{"formula": "Ru5Rh2Al7", "sg": "P2/m", "xc": "DFT-LDA", "near-Fermi-level density of states (DOS, window half-width ≈ 0.4 eV) [states/eV per atom]": 0.613}
{"formula": "MgIrO4", "sg": "P21/c", "xc": "DFT (PBEsol)", "near-Fermi-level density of states (DOS, window half-width ≈ 0.4 eV) [states/eV per atom]": 0.655}
{"formula": "La3Pd", "sg": "Cmcm", "xc": "r²SCAN+SOC", "near-Fermi-level density of states (DOS, window half-width ≈ 0.4 eV) [states/eV per atom]": 1.263}
{"formula": "Hf5Zr2N2", "sg": "C2/m", "case": "B_N, sublattice concentration 1/8", "xc": "DFT (PBEsol)", "near-Fermi-level density of states (DOS, window half-width ≈ 0.4 eV) [states/eV per atom]": 0.887}
{"formula": "FeRhS4", "sg": "P21/c", "case": "S_Rh×, 24-atom supercell", "xc": "HISS", "near-Fermi-level density of states (DOS, window half-width ≈ 0.4 eV) [states/eV per atom]": 0.393}
{"formula": "Zr2AgIn", "sg": "P4/mmm", "case": "Pd_Ag, sublattice concentration 1/8", "xc": "hybrid DFT (HSE06)", "near-Fermi-level density of states (DOS, window half-width ≈ 0.4 eV) [states/eV per atom]": 0.635}
{"formula": "ZrRhIn", "sg": "Amm2", "xc": "AM05", "near-Fermi-level density of states (DOS, window half-width ≈ 0.4 eV) [states/eV per atom]": 0.757}
{"formula": "La2PtCu3Al4", "sg": "P-4m2", "case": "Si_Al (site 2 of 3), sublattice concentration 1/16", "xc": "vdW-DF3-opt1", "near-Fermi-level density of states (DOS, window half-width ≈ 0.4 eV) [states/eV per atom]": 0.624}
{"formula": "Pt2AuZn7", "sg": "P3m1", "case": "Ni_Pt (8-fold site), sublattice concentration 1/6", "xc": "r²SCAN-L", "near-Fermi-level density of states (DOS, window half-width ≈ 0.4 eV) [states/eV per atom]": 0.321}
{"formula": "MgIrCuAl", "sg": "F-43m", "xc": "DFT (r2SCAN)", "remark": "doubtful: the k-mesh, or the interpolation on it, may be too coarse", "near-Fermi-level density of states (DOS, window half-width ≈ 0.4 eV) [states/eV per atom]": 0.359}
{"formula": "Sc2CrIr5B2", "sg": "P4/mbm", "case": "vanadium substitutional on Cr, sublattice concentration 1/4", "xc": "DFT (PBEsol)", "near-Fermi-level density of states (DOS, window half-width ≈ 0.4 eV) [states/eV per atom]": 0.489, "spin polarization near the Fermi level [%]": 46.79, "maximum site-projected spin moment [μ_B]": 2.539}
{"formula": "ordered Mo0.5W0.5Rh3Al2", "sg": "I4/mmm", "xc": "HSE12s", "near-Fermi-level density of states (DOS, window half-width ≈ 0.4 eV) [states/eV per atom]": 0.252, "ΔH_mix relative to WRh3Al2 (P4/mmm) and MoRh3Al2 (P4/mmm) [meV/atom]": -2.014}
{"formula": "V6PtNi", "sg": "Pm-3", "case": "Ni_V×, 32-atom supercell", "xc": "DFT (r2SCAN)", "near-Fermi-level density of states (DOS, window half-width ≈ 0.4 eV) [states/eV per atom]": 1.140}
{"formula": "Ga3B5N4As4", "sg": "Cm", "case": "As_Ga× (next to 2 N), 32-atom supercell", "xc": "HSE12s", "near-Fermi-level density of states (DOS, window half-width ≈ 0.4 eV) [states/eV per atom]": 0.070}
{"formula": "Sc3Ni2Ga", "sg": "P4/mmm", "case": "Cu_Ni, sublattice concentration 1/8", "xc": "DFT (PBEsol)", "near-Fermi-level density of states (DOS, window half-width ≈ 0.4 eV) [states/eV per atom]": 0.660}
{"formula": "fluorite-type PtAl2", "case": "Zn_Pt, with 25% zinc", "xc": "DFT (PBEsol)", "near-Fermi-level density of states (DOS, window half-width ≈ 0.4 eV) [states/eV per atom]": 0.353}